First-principles data

LDA gives monoclinic P21/c HfO2 with 3.12% anion-site N doping and 1.56% of O sites vacant for charge compensation (lattice-matched to the (111) plane of the polar phase at 0% biaxial strain, in its own lowest-energy orientation, Hf32O61N2 supercell) (remark: not checked against measurements; the monoclinic phase is strongly distorted) a mean static dielectric constant at fixed strain of 22.5, an ε_r,⊥ (static, clamped), long axis ~55° and twofold axis ~55° to the film's normal, normal within its acute angle of 20.9, an orientationally averaged ε_∞ of 5.06, a minimum principal value of the static relative permittivity tensor at fixed strain of 15.8, a second-largest principal static permittivity at constant strain of 22.2 and a highest principal component of the static clamped-strain permittivity of 29.6.